First-principles data

## ordered ZrGe0.75Sn0.25 (P3m1), under biaxial strain of +2.4% in the (0001) plane, other dimensions fixed
PBEsol results
average nearest-neighbor distance: 2.723 angstrom
shortest Zr–neighbor distance in the first coordination shell: 2.739 angstrom
maximum first-shell bond length around zirconium: 3.654 angstrom

## TaMn (Pmmn)
PBEsol results
remark: not the ground state
electronic density of states near the Fermi level (within about 0.4 eV): 1.273 states/eV per atom
spin polarization P close to the Fermi level: -14.98 %
maximum atom-resolved spin moment: 2.460 μ_B